Calculated properties

compound  symmetry  case  method  remark  result
Ti2AlC  P63/mmc, #194  Sb_Al  r²SCAN  -  net Bader charge of antimony -1.40 e; μ(Sb) 0 μ_B; V_rel 2.8 Å³; shortest Sb-Ti interatomic distance 2.89 Å; shortest Sb-Al interatomic distance 3.19 Å
titanium nitride  Fm-3m, #225  migration of the antimony interstitial  r²SCAN  -  antimony Bader net charge in the minimum-energy state -0.88 e; magnetic moment of the antimony atom in the minimum-energy configuration 0 μ_B; ground-state relaxation volume 32.8 Å³; minimum Sb-Ti distance in the ground state 2.42 Å; minimum Sb-N distance in the ground state 2.84 Å
hydrogen-passivated Si(100)-2×1 surface with a single H on every dimer atom  -  Sb atom (in Cl2Sb; bonded to 2 Cl, and to Si of the surface) of the adsorbed product of the step Si-H* + SbCl3 → Si-SbCl2* + HCl, adsorbate coverage of 0.85 per nm²  r2SCAN on r2SCAN+rVV10 geometries  the product may have lower forms; less sure, as electrons probably drifted into a level that the hole pulls down  Bader charge of Sb with the core hole (hole charge included) 0.99 e; change in adsorbate Bader electron population from the ground state to the core-hole state (overestimates electron transfer) 0.64
tantalum nitride  P-6m2, #187  antimony diffusing by the vacancy mechanism, on the Ta sublattice, in a pair with one Ta vacancy  r²SCAN  -  net Bader charge of the Sb atom in the transition state 1.00 e; m_Sb at the TS 0.01 μ_B; V_rel (saddle point) 4.6 Å³; shortest Sb-N interatomic distance at the saddle point 2.22 Å; shortest Sb-Ta interatomic distance at the saddle point 2.78 Å